Computed values

crystal	symmetry	theory	total magnetic moment per atom [μ_B/atom]
orthorhombic AgCu2F8	I222	r2SCAN meta-GGA	0.09